We ran PBE on Pb2SnF6 (Imm2) and found that its total magnetic moment per atom is 0.00 μ_B/atom.

We ran PBE on NaInI4 (F222) and found that its ρ_calc is 1.90 g/cm3, its signed distance to the hull of all other phases (positive above) is 21 meV/atom and its E_coh is 2.21 eV per atom.

We ran r²SCAN+rVV10 on monoclinic Cl4OTaTl (#5) and found that its total magnetic moment per atom is 0.00 μ_B/atom.

We ran r²SCAN+U+rVV10 on monoclinic Fe3O8Sr3 (#12) and found that its formation energy from the elements is -2.35 eV per atom.

Experiment gives F3La (P-3c1) a density of 5.94 g/cm³ (given as specific gravity). When orthorhombic F3La (#59) is calculated with r2SCAN, the ρ_calc is 6.41 g/cm3.

When epsilon-FeHO2 is calculated with r²SCAN+U, the maximum altermagnetic splitting ΔE_max is 0.42 eV, the mean altermagnetic band splitting is 0.085 eV and the energy gain of the most stable altermagnetic configuration over the lowest non-altermagnetic one is 39.0 meV per magnetic atom.

When rhombohedral P2S6Sn (#146) is calculated with r2SCAN, the formation energy from the elements is -0.36 eV per atom.

When orthorhombic O6Pb2WZn (#31) is calculated with HSE06, the calculated Eg is 3.66 eV.

When rhombohedral F6InMo (#148) is calculated with r2SCAN, the calculated Eg is 2.14 eV.

We ran r²SCAN+U on double perovskite Ca2MnO6W and found that its ρ_calc is 5.72 g/cm3 and its signed distance to the hull of all other phases (positive above) is -18 meV/atom.

When BeAl2O4 (Fd-3m) (compare: structure) is calculated with LDA against the same structure, the ΔE (LDA) relative to the lower-lying structure reported for this attempt is 53 meV/atom.

When hexagonal CdLi2Si (#194) is calculated with r2SCAN, the modulus of elasticity in shear is 34 GPa and the elastic modulus (E) is 81 GPa.

When triclinic LiMnO5V (#2) is calculated with PBEsol, the ρ_calc is 3.34 g/cm3.

When trigonal In2NiSn (#164) is calculated with r2SCAN, the volume per atom is 21.7 Å^3/atom.

When YThAsTe2 (R3m) is calculated with r²SCAN+rVV10, the calculated Eg is 0.74 eV.

We ran r2SCAN on rhombohedral Ca2FeMoO6 (#146) and found that its formation energy from the elements is -2.56 eV per atom.